Simulation summary

Within HSE06 ΔSCF on r2SCAN+rVV10 geometries, a Sb atom (in C5H14OSbSiTe; bonded to O and Te, and to O of the surface) of the adsorbed product of the step O-Sb(OEt)2* + Te(SiMe3)2 → O-Sb(OEt)(Te(SiMe3))* + SiMe3(OEt) (earlier: Sb(OEt)3 binds at O-H and loses OEt as EtOH) on (101) surface of α-cristobalite SiO<sub>2</sub> with a single-silanol density of 4.9 nm⁻² (at a coverage of 0.61/nm²) (remark: its lab check passed, but had no case like this; its calibration, in a metal, may not carry over; the product may have lower forms; less sure, as electrons probably drifted into a level that the hole pulls down) is found to have a BE(Sb 3d5/2) relative to E<sub>vac</sub> of the surface prior to adsorption (single-line experimental calibration) of 535.87 eV.